DFT results

[TASK] TiAgCuAl (P4mm), neutral Al_Ag defect, supercell of 32 atoms: density of states within about 0.4 eV of the Fermi level = 0.527 states/eV per atom